DFT results

| Formula | Case | Functional | Remark | Adsorption energy E_ads (negative = exothermic) [eV] |
|---|---|---|---|---|
| dicobalt hexacarbonyl tert-butylacetylene adsorbed on bare Al(111) | coverage 0.91 per nm², intact | r²SCAN+rVV10 | this method missed its lab check; at best metastable, as a reacted form is lower in r2SCAN+rVV10 | -0.76 |